Computed values

Ag4Sn (I4/m) by SevenNet-l3i5 (machine-learned potential) => cell volume per atom 19.2 A^3/atom
PdCo<sub>6</sub> (I4/mmm, #139) by DFT-PBEsol => aggregate shear-wave velocity V<sub>S</sub> 3.266 km s⁻¹, θ<sub>D</sub> from elastic constants 487.3 K